Simulation summary

r2SCAN+rVV10 predicts that H2 adsorbed on amorphous HfO2 with 6.7 OH sites per square nanometer on which Ru(dmbd)(CO)3 has released CO to leave adsorbed Ru(dmbd)(CO)2 (simulation cell cross-section 1.19 nm²) (remark: one patch of a glass that a learned potential made; the precursor's own reaction is doubtful) has a dipole moment change per cell upon adsorption (positive end outward = positive) of 0.02 e Å, a zero-point energy (ZPE) contribution to the adsorption energy of 0.08 eV and a ΔS_ads (harmonic, 250 °C, 1 bar) of -88 J/(mol K).
transition-state theory on r2SCAN+rVV10 gives the reaction Mo(CO)6 → Mo(CO)5* + CO* at a full inhibitor layer of pivalic acid (bound by tBuCOOH → C5H9O2* + ½ H2; 3.9 per nm²), less one molecule per cell, on clean TiN(100) surface (1.78 nm² slab cell, gas phase at 10 Pa) (remark: not checked against measurements; its electronic state is in doubt; with estimated vibrations) an Arrhenius activation energy of the surface reaction starting from the adsorbed state at 250 °C of 2.56 eV, a log10(A / s⁻¹) for the reaction from the adsorbed state at 250 °C of 10.6, a log10[k(250 °C)/s⁻¹] for the adsorbed precursor state reacting of -14.0 and a log10(k_−1/s⁻¹) for the reverse step at 250 °C of -5.3.
transition-state theory on optB88-vdW//r2SCAN+rVV10 gives the reaction C4H9S* + H2O → BuSH + OH* at a full inhibitor layer of butanethiol (bound by BuSH → C4H9S* + ½ H2; 6.1 per nm²) on clean W(110) (1.48 nm² slab cell, gas phase at 10 Pa) (remark: r2SCAN+rVV10 missed its lab check on layers' densities and losses) a log10(k_−1/s⁻¹) for the reverse step at 250 °C of 11.5, an Ea,des of the gaseous product at 250 °C (Arrhenius) of 1.19 eV, a log10 of the first-order rate constant for desorption of the gaseous product in s⁻¹ at 250 °C of 7.3 and a decadic logarithm of the reaction probability per incident molecule at 250 °C of -11.8.
ωB97M-V//r2SCAN+rVV10 predicts that the reaction O-H* + Ir(MeCp)(chd) → O-Ir(chd)* + MeCpH (Ir(MeCp)(chd) = (1,3-cyclohexadiene)(methylcyclopentadienyl)iridium) on amorphous SiO2 with 4.1 OH per nm² (1.45 nm² cell) (remark: not checked against measurements; one patch of a glass that a learned potential made; the slab has a lower form) has a reaction energy from the separated reactants to the adsorbed products of -0.26 eV, an overall reaction energy, separated reactants to separated products of 1.18 eV and a product desorption energy of 1.44 eV.